Computed values

According to rev-vdW-DF2, the band of the Mo-Cl stretch of Cl bonded to Mo (one mode per cell) at the reacting site before the step O-H* + (O)2MoCl3* → (O)3MoCl2* + HCl (earlier: MoCl5 binds at O-H and loses Cl as HCl, then the grafted group loses Cl as HCl to another O-H) on amorphous SiO2 with 4.1 OH per nm² (1.5 nm² cell) (remark: one small patch, and a learned potential made the glass) has a mean bond distance of the stretching bonds of 2.253 angstrom.